Simulation summary

Task: estimate the r2SCAN+rVV10 result for HgSrC4 [P6/mmm, no. 191].
Answer: heat of formation -0.22 eV/atom